We ran HSE06 on MnNbAl [P63/mmc] (on the lattice of TiNbAl) and found that its magnetic moment is 0.91 μ_B/atom.